First-principles data

CsCl-type potassium iodide
functional: HSE06
calculated least direct gap: 4.82 eV
experiment: KI (rocksalt, Fm-3m): band gap = 6.3 eV (80 K, direct, Γ15(3/2)-Γ1 interband threshold, optical absorption)

Cl2 Pd3 S4 (C2/m, monoclinic)
functional: HSE06
calculated least direct gap: 1.76 eV

Al1 H1 Si1 Sr1 (P-3m1, trigonal)
functional: r²SCANh
calculated least direct gap: 1.02 eV
density: 3.09 g/cm³

Ce1 Li2 N2 (P-3m1, trigonal)
functional: r²SCAN
calculated least direct gap: 1.68 eV

BaS (Pm-3m)
functional: HSE06
calculated least direct gap: 2.51 eV
experiment: BaS (NaCl type, Fm-3m): smallest direct gap = 3.94 eV (single crystal, 2 K, direct gap at X point)

cubic perovskite AgMgF3 (Pm-3m)
functional: HSE06
calculated least direct gap: 4.90 eV
density: 5.11 g/cm³
energy above competing phases: 12 meV/atom

F6 Li1 Na1 Si1 (P-31c, trigonal)
functional: r²SCAN
calculated least direct gap: 9.00 eV

InIr2PS3 (Ima2)
functional: HSE06
calculated least direct gap: 1.67 eV

Ba2SnTe3 (Imm2)
functional: HSE06
calculated least direct gap: 1.33 eV

H6 Mg1 Pt1 (Fm-3m, cubic)
functional: HSE06
calculated least direct gap: 4.22 eV

Ag2CdFe2Se5 (Cmc21)
functional: r²SCAN
calculated least direct gap: 0.68 eV

Cl6 Cs1 Li1 Tl2 (F-43m, cubic)
functional: rev-vdW-DF2
calculated least direct gap: 1.49 eV